First-principles data

With linear response in r2SCAN, we obtain for RbNb₄O₅F in P4/mmm an electron-phonon coupling λ in r2SCAN of 0.22. Calculations on Li3Hg3Nb2O4 in P-3m1 with linear response in r2SCAN yield an electron-phonon coupling λ in r2SCAN of 0.49. With linear response in r2SCAN, we obtain for IrPtP in F4̄3m an electron-phonon coupling λ in r2SCAN of 1.29. With linear response in r2SCAN, we obtain for Zr₂MoTc₃ in R3̄m an electron-phonon coupling λ in r2SCAN of 0.91. Calculations on Mg₃GaN in Pm3̄m with linear response in r2SCAN yield an electron-phonon coupling λ in r2SCAN of 0.33. With linear response in r2SCAN, we obtain for CuSe2 in Pa-3 an electron-phonon coupling λ in r2SCAN of 0.61. With linear response in r2SCAN, we obtain for ThSi₂ in P6/mmm an electron-phonon coupling λ in r2SCAN of 0.43. Calculations on Sc₂RuZn in Fm3̄m with linear response in r2SCAN yield an electron-phonon coupling λ in r2SCAN of 0.27. Calculations on MgTiRh2 in Fm-3m with linear response in r2SCAN yield an electron-phonon coupling λ in r2SCAN of 0.06. With linear response in r2SCAN, we obtain for KPtTl in Pnma an electron-phonon coupling λ in r2SCAN of 0.28. Calculations on Sc₂ZrS₄ in Cmmm with linear response in r2SCAN yield an electron-phonon coupling λ in r2SCAN of 0.59. Calculations on rock salt TaC with linear response in r2SCAN yield an electron-phonon coupling λ in r2SCAN of 0.96. As measured, TaC (Fm-3m) has an electron–phonon coupling constant of 0.62. With linear response in r2SCAN, we obtain for Zr2Nb2MoAl in Cmcm an electron-phonon coupling λ in r2SCAN of 0.93. With linear response in r2SCAN, we obtain for SrPtCd in Pnma an electron-phonon coupling λ in r2SCAN of 0.20. With linear response in r2SCAN, we obtain for NaLaCu₂Sb₂ in P6̄m2 an electron-phonon coupling λ in r2SCAN of 0.19. Calculations on ZrAl₂B₄ in Immm with linear response in r2SCAN yield an electron-phonon coupling λ in r2SCAN of 0.61. With linear response in r2SCAN, we obtain for Pt₄PbSb₃ in Imm2 an electron-phonon coupling λ in r2SCAN of 0.60. Calculations on YAu2 in I4/mmm with linear response in r2SCAN yield an electron-phonon coupling λ in r2SCAN of 0.22. With linear response in r2SCAN, we obtain for Ra₂CuCd in R3m an electron-phonon coupling λ in r2SCAN of 0.32. Calculations on Zr₇NbGa₄ in P3̄m1 with linear response in r2SCAN yield an electron-phonon coupling λ in r2SCAN of 0.49. Calculations on PdAu₂ in Immm with linear response in r2SCAN yield an electron-phonon coupling λ in r2SCAN of 0.09. Calculations on ScAg₂ in I4/mmm with linear response in r2SCAN yield an electron-phonon coupling λ in r2SCAN of 0.15. With linear response in r2SCAN, we obtain for Tc₂AlSi₂ in I4/mmm an electron-phonon coupling λ in r2SCAN of 0.69. Calculations on Hg₂Nb₄O₅ in P4/mmm with linear response in r2SCAN yield an electron-phonon coupling λ in r2SCAN of 0.70. With linear response in r2SCAN, we obtain for CaIrSi₂ in Cmcm an electron-phonon coupling λ in r2SCAN of 0.70. With linear response in r2SCAN, we obtain for Sc₃BN in I4mm an electron-phonon coupling λ in r2SCAN of 0.71. Calculations on Zr₂Be₂SiB in Pmmn with linear response in r2SCAN yield an electron-phonon coupling λ in r2SCAN of 0.29. With linear response in r2SCAN, we obtain for Rh3H8 in Pm-3m an electron-phonon coupling λ in r2SCAN of 0.82. With linear response in r2SCAN, we obtain for Li₂AuGa₂ in R3̄m an electron-phonon coupling λ in r2SCAN of 0.36. Calculations on LiRh₆SiP₃ in P6̄m2 with linear response in r2SCAN yield an electron-phonon coupling λ in r2SCAN of 0.48. With linear response in r2SCAN, we obtain for Ra₃Au₂ in R3̄m an electron-phonon coupling λ in r2SCAN of 0.13. Calculations on RhAs in Pnma with linear response in r2SCAN yield an electron-phonon coupling λ in r2SCAN of 0.45.